Calculated properties

Q: What does rev-vdW-DF2 give for an In$_3$Au$_6$Sb$_2$(001) slab (P2$_1$/c) (9.8 Å thin film) (remark: doubtful: the cells may differ in a second way, such as a distortion that only some of them made, so their differences needn't come from the stated change)?
A: The near-Fermi-level density of states (DOS, window half-width ≈ 0.2 eV) is 0.377 states/eV per atom.

Task: estimate the HSE12s result for an Y$_2$MgSe$_3$(001) slab (I4/mmm) (8.6 Å thin film).
Answer: near-Fermi-level density of states (DOS, window half-width ≈ 0.2 eV) 0.510 states/eV per atom

Task: estimate the DFT (r2SCAN) result for B1 ScAs.
Answer: near-Fermi-level density of states (DOS, window half-width ≈ 0.2 eV) 0.108 states/eV per atom

Q: What does DFT (r2SCAN) give for a (010) film of VMo2 (about 11 Å thick ({110} on the underlying cubic axes), with Nb for the outermost V)?
A: The near-Fermi-level density of states (DOS, window half-width ≈ 0.2 eV) is 0.765 states/eV per atom.

Task: estimate the DFT (r2SCAN) result for a CrV$_5$(100) slab (Cmmm) (8.3 Å thin film).
Answer: near-Fermi-level density of states (DOS, window half-width ≈ 0.2 eV) 1.341 states/eV per atom

Task: estimate the DFT (r2SCAN) result for the (100) surface of MnFe3Ni (I4mm) (9.7 Å film).
Answer: near-Fermi-level density of states (DOS, window half-width ≈ 0.2 eV) 0.707 states/eV per atom, spin polarisation near the Fermi level -56.02 % and maximum atom-resolved spin moment 4.056 μB

Task: estimate the r2SCAN+rVV10 result for an Al$_2$Rh$_2$Ca(100) slab (P4/nmm) (8.5 Å thin film) (remark: doubtful).
Answer: near-Fermi-level density of states (DOS, window half-width ≈ 0.2 eV) 0.431 states/eV per atom

Q: What does hybrid DFT (HSE06) give for a Mo$_{13}$W$_2$(110) slab (P$\bar{1}$) (8.4 Å thin film) (remark: doubtful: a label or description may not fit the structure that was computed)?
A: The near-Fermi-level density of states (DOS, window half-width ≈ 0.2 eV) is 0.601 states/eV per atom.

Task: estimate the DFT-PBEsol result for a (11-20) film of In2CoNiSb2 (about 9 Å thick ({110} on the underlying cubic axes), with Ag for the outermost Co).
Answer: near-Fermi-level density of states (DOS, window half-width ≈ 0.2 eV) 0.362 states/eV per atom

Q: What does DFT (r2SCAN) give for a (100) film of Ir3Co (about 8 Å thick, with Rh for the outermost Co)?
A: The near-Fermi-level density of states (DOS, window half-width ≈ 0.2 eV) is 1.220 states/eV per atom, the spin polarisation near the Fermi level is -10.93 % and the maximum atom-resolved spin moment is 1.985 μB.

Task: estimate the hybrid DFT (HSE06) result for the (11-20) surface of SrZn2 (P6/mmm) (11.1 Å film).
Answer: near-Fermi-level density of states (DOS, window half-width ≈ 0.2 eV) 0.591 states/eV per atom

Q: What does DFT-PBEsol give for the (100) surface of MnNi2Zn (I4/mmm) (3.7 Å film)?
A: The near-Fermi-level density of states (DOS, window half-width ≈ 0.2 eV) is 0.654 states/eV per atom, the spin polarisation near the Fermi level is -16.58 % and the maximum atom-resolved spin moment is 3.764 μB.